DFT results

Pd₂BiSn (P6̄m2, No. 187) by DFT (PBE) → ΔH_f -0.38 eV atom⁻¹
MgSnO₃ (Cm, No. 8) by DFT (PBEsol) → ΔH_f -2.09 eV atom⁻¹
CsRbSnCl₆ (R3̄m, No. 166), m/n superlattice, m = 2, n = 2 by DFT (PBE) → ΔH_f -1.66 eV atom⁻¹
Ir₂Ni₂GeSi₃ (Pm, No. 6) by DFT (PBE) (remark: doubtful: it includes the strain energy of another functional's geometry) → ΔH_f -0.51 eV atom⁻¹
TiWAl₄ (F4̄3m, No. 216) by r2SCAN meta-GGA (remark: doubtful: it includes the strain energy of another functional's geometry) → ΔH_f -0.13 eV atom⁻¹
Pd₂GeSi (Pmc2₁, No. 26) by PET-MAD-S 1.6 (machine-learned potential) → ΔH_f -0.45 eV atom⁻¹
Na₆BiP (P6̄m2, No. 187), m/n superlattice, m = 3, n = 3 by DFT (PBEsol) → ΔH_f -0.33 eV atom⁻¹
Ti₂TaNbRu₄ (P4/mmm, No. 123), m/n superlattice, m = 2, n = 2 by DFT (PBE) → ΔH_f -0.51 eV atom⁻¹
CoNiAgCuSn₄ (Pm, No. 6), m/n superlattice, m = 2, n = 2 by r2SCAN+rVV10 (remark: doubtful: it includes the strain energy of another functional's geometry) → ΔH_f -0.01 eV atom⁻¹
RbLaHfZrO₆ (Amm2, No. 38), m/n superlattice, m = 2, n = 2 by SevenNet-0 (machine-learned potential) → ΔH_f -3.23 eV atom⁻¹
Pb2SiGeC4 (P3m1), 1 + 1 superlattice by PBE+D3(BJ) → ΔH_f 0.97 eV atom⁻¹
CdHgZn₂Se₂Te₂ (Pm, No. 6), m/n superlattice, m = 1, n = 1 by PET-OMat-S (machine-learned potential) → ΔH_f -0.46 eV atom⁻¹
MoSSe (P-6m2) by PET-OMAD-S+D3(BJ) (machine-learned potential) → ΔH_f -0.89 eV atom⁻¹
Mn2Ni2SeSTe2 (P3m1), 2 + 2 superlattice by SevenNet-l3i5 (machine-learned potential) → ΔH_f -0.17 eV atom⁻¹
LiCdB2 (P-3m1), 2 + 2 superlattice by PET-OMat-S (machine-learned potential) → ΔH_f 0.20 eV atom⁻¹
Cu₂MnSnSe₂S₂ (Fmm2, No. 42), m/n superlattice, m = 1, n = 1 by DFT (PBE) → ΔH_f -0.37 eV atom⁻¹